| compound | symmetry | system | method | remark | result |
|---|---|---|---|---|---|
| monoclinic lanthanum phosphate | - | conduction-band electrons | r2SCAN with spin–orbit coupling | The electrons are so heavy that they may hop rather than move in bands, which the calculation assumes | thermoelectric power at 900 K and a carrier density of 1e+18 cm⁻³ -928 μV K⁻¹; thermoelectric power at 900 K and a carrier density of 1e+19 cm⁻³ -730 μV K⁻¹; thermoelectric power at 900 K and a carrier density of 1e+20 cm⁻³ -531 μV K⁻¹; thermoelectric power at 900 K and a carrier density of 1e+21 cm⁻³ -332 μV K⁻¹ |
| YbCN3H3 | No. 176 | - | r²SCAN | may be too low, without LO-TO splitting | max. phonon frequency 3410 cm^-1 |